Computed values

Q: What does rev-vdW-DF2 give for the reaction CH3CH2I* → C2H5* + I* on Mo(110) precovered with 1.7 C6H6 per nm² (1.75 nm² cell) (remark: further bonds break past the saddle)?
A: The C-I distance in the transition state (breaking bond) is 2.67 Å, the magnitude of the transition state's imaginary frequency (rigid slab) is 29 cm-1, the net Bader charge on the adsorbate in the transition state is -0.45 e and the zero-point correction to the forward barrier is -0.07 eV.